According to DFT (r2SCAN), SnIrCoMn in Pmmm (remark: doubtful: it relaxed to a cell whose proportions differ from the given one's by over 8%) has a bulk modulus of 171 GPa.
According to r²SCAN+D3(BJ), Al2S3 in C2/m (-2% biaxial strain in the (001) plane) has a volume of 22 Å³/atom.
According to WC, ZnCd5SSe5 in R3 has a volume of 26 Å³/atom.
At the hybrid DFT (HSE06) level, ScRhCuSi2 in I-4m2 (remark: doubtful: it includes the strain energy of another functional's geometry) shows a formation energy of -0.8 eV/atom.
At the r²SCAN+SOC level, ZrNb2C2 in Immm shows a formation energy of -0.8 eV/atom.
At the HSE06+D3(BJ) level, SnGa2ZnO6 in P-3m1 (remark: doubtful) shows a hole mass (harmonic mean over directions) of 1.762 m_e.
At the BEEF-vdW level, BiSbSeTe2 in P2/m (uniaxial strain ε = +1.5% along [010]) shows a calculated smallest direct gap of 0.256 eV.
According to DFT (r2SCAN), Cu2ScSi2 in Fmmm has a density of states within about 0.4 eV of the Fermi level of 0.231 states/eV per atom and a highest zone-centre vibration of the computed cell of 519.1 cm⁻¹.
According to PET-MAD-S 1.6 (machine-learned potential), Al2In2N3As in Pm (-1% isotropic strain within the (001) plane) (remark: without LO-TO splitting) has a highest zone-center phonon of 659 cm-1.
According to MS1, SnNaKF6 in P312 has a formation energy of -2.7 eV/atom.
According to hybrid DFT (HSE06), LaSr in P-6m2 has a calculated band gap of 0.0 eV.
At the DFT-PBEsol level, AuPt2Mg3 in P4/mmm (-0.75% isotropic strain within the (110) plane) shows a lowest optical phonon at the zone centre (negative if imaginary) of 61.93 cm⁻¹.